First-principles data

[transition-state theory on optB88-vdW//r2SCAN+rVV10 (no better than guessing on published processes)] bare W(110) versus amorphous Si3N4 with surface densities of 4.3 nm⁻² NH2 and 4.3 nm⁻² NH, initial uptake of bis(cyclopentadienyl)dimethylhafnium after the inhibitor trimethoxy(propyl)silane (100 Pa; a full layer wherever it stays), under 10 Pa of precursor (remark: r2SCAN+rVV10 missed its lab check on sticking probabilities; first steps on ideal surfaces, not a film's selectivity; one patch of a glass that a learned potential made; the limits are for a further step that takes 1 s or no time; the slab has a lower form; this approach missed its lab check on selectivity): lower bound on log10(r_uptake on W(110) / r_uptake on Si3N4) at 150 °C = -10.2, upper limit of log10 of the uptake rate on W(110) over that on Si3N4 at 150 °C = -7.6